1. orthorhombic TiFe6Ga in Cmmm: DFT-r2SCAN electric field gradient (EFG) Vzz at titanium nuclei 3.10 ×10²¹ V/m², (Vxx − Vyy)/Vzz at the Ti site 0.26, magnitude of the Ti quadrupole coupling constant 18.5 MHz, highest Ti NQR frequency 3.94 MHz, electric field gradient (EFG) Vzz at gallium nuclei 1.27 ×10²¹ V/m², (Vxx − Vyy)/Vzz at the Ga site 0.29
2. tetragonal ThNI in P4/nmm: r²SCAN + spin-orbit coupling spin splitting of the valence band 0.00 meV, k-linear spin-splitting coefficient of the valence band 0.00 eV Å, spin-splitting energy ΔE (CB) 0.00 meV, spin-splitting coefficient α for conduction electrons 0.00 eV Å
3. Ag2Ta3TeS6 in Amm2: DFT-r2SCAN Fermi-level DOS including spin-orbit effects 0.28 per eV per atom
4. BaAgAuTe2 in Cmme: r²SCAN+rVV10 ΔE(VB1–VB2) 0.75 eV
5. monoclinic Ni17O4(AsO6)2(AsO4)4 in P2/m: r²SCAN+U formation energy per atom -1.37 eV atom⁻¹
6. Mg6MnN5 in P63/mcm: DFT-r2SCAN electric field gradient (EFG) Vzz at magnesium nuclei 1.59 ×10²¹ V/m², (Vxx − Vyy)/Vzz at the Mg site 0.49, magnitude of the Mg quadrupole coupling constant 7.63 MHz, highest Mg NQR frequency 2.19 MHz, electric field gradient (EFG) Vzz at manganese nuclei -0.81 ×10²¹ V/m², (Vxx − Vyy)/Vzz at the Mn site 0.00
7. BaGaIrO6 in P312: DFT-r2SCAN Ir 5d orbital occupancy per atom 5.8, mean energy of the filled iridium 5d states measured from the valence band edge -5.57 eV, O 2p orbital occupancy per atom 4.9, mean energy of the filled oxygen 2p states measured from the valence band edge -2.91 eV
8. orthorhombic Pd4TlSb2As in Imm2: DFT-r2SCAN spectral width of the hyperbolic regime 0.00 eV, average interband ε₂ between 800 and 2500 nm 51